crystal	symmetry	system	method	remark	result
HCOO on acac-precovered Ir(211) (1.6 acac/nm²)	-	1.82 nm² cell, acac: acetylacetonate	rev-vdW-DF2	this method missed its lab check on clean surfaces; the layer rearranges into a lower form than its reference; the search may have missed a lower arrangement of the layer; the clean surface's cell may differ in width	weakening of adsorption relative to the clean surface (positive if weaker) 0.04 eV
α-cristobalite SiO2(101) with 4.9 Q³ silanols/nm²	-	C atom (in C5H5MgO3; bonded to H, 2 C and Mg) of the adsorbed product of the step O-Mg(C5H5)* + O3 → O-Mg(C5H5O3)* (earlier: MgCp2 binds at O-H and loses Cp as CpH), at a coverage of 0.61/nm²	PBEsol ΔSCF on r²SCAN+rVV10 geometries	its lab check passed, but had no case like this; the product may have lower forms	BE(C 1s) relative to E_vac of the surface prior to adsorption (single-line experimental calibration) 288.53 eV
the reaction H2O* → OH* + H* on Mo(321) precovered with 6.3 I per nm²	-	1.11 nm² cell	r²SCAN+rVV10//rev-vdW-DF2	the same calculation in rev-vdW-DF2 missed its lab check on clean surfaces' barriers; any barrier to entering the layer is left out	TS energy vs. gas-phase reactant -0.31 eV
aqueous conversion of [Fe(C2H4NO2)(OH)(H2O)3] (octahedral, quintet, ligand bound by 1 amine N and 1 carboxyl O) to [Fe(C2H4NO2)(OH)(H2O)2] (trigonal bipyramidal, quintet, ligand bound by 1 amine N and 1 carboxyl O)	-	balanced by liquid water; ligand, in any protonation state: glycinate	ωB97M-V/SMD//B3LYP-D4 with no outer waters	not checked against measurements	ΔG° at 25 °C -2.2 kJ mol⁻¹
bare zinc-blende ZnS(110)	-	etch step *SH + *SH → *S + H2S(g) (H2S forming from SH and a neighbouring SH; once the site has reacted with 2 HCl), 1.22 nm² cell	rev-vdW-DF2//r²SCAN+rVV10	not checked against measurements; a higher saddle may lie on the way; a spin crossing wasn't calculated; other bonds change too; the initial surface may have a lower form; the path doesn't form the gaseous product; the saddle covers only a later part of the step; the saddle covers only part of the step	Ea,rev (from the adsorbed products) 0.79 eV
BN	F-43m	interstitial Zn, neutral, 1e20 defects/cm³	PBEsol (partly with r²SCAN force constants) + T-matrix and Boltzmann transport	the same calculation in r2SCAN missed its lab check; from a small supercell, whose images affect the defect strongly	300 K lattice thermal conductivity with phonon MFPs boundary-limited to 20 nm 48.8 W m-1 K-1; 300 K lattice thermal conductivity with phonon MFPs boundary-limited to 100 nm 97.6 W m-1 K-1; 300 K lattice thermal conductivity with phonon MFPs boundary-limited to 1000 nm 141 W m-1 K-1
8-formula-unit perovskite CaTiO3 supercell with 4 K for Ca and 4 Nb for Ti	-	one SQS supercell relaxed to zero stress, P1 symmetry	r²SCAN+rVV10	not checked against measurements	average bond length dav of Nb 1.970 angstrom; minimum bond length around Nb 1.878 angstrom; effective CN of Nb atoms 5.7; maximum displacement d_max of Nb from its ideal site 0.15 angstrom; maximum displacement d_max of O from its ideal site 0.45 angstrom
otherwise H-covered 3C-SiC(001)-2×1	-	reaction H(g) + NH2* → NH* + H2(g) (abstraction by a radical) at a surface Si atom, a neighbouring Si bears H, 1.52 nm² cell	rev-vdW-DF2//r²SCAN+rVV10	r2SCAN+rVV10 missed its lab check on barriers; an electron probably moves on adsorption; the surface has already gained unpaired spins	barrier height referenced to the adsorbed state 0.98 eV